Simulation summary

Compound; Space group; System; Theory; Theoretical max. energy gap near E_F [eV]; Theoretical HOMO-LUMO gap [eV]
In6Al2P5As3; P1; -; DFT-LDA; 0.435; 0.435
YFBr₂; -; neutral vacancy on the F sublattice in a sheet, calculated in a cell of 36 atoms; r²SCAN; 3.264; 0.931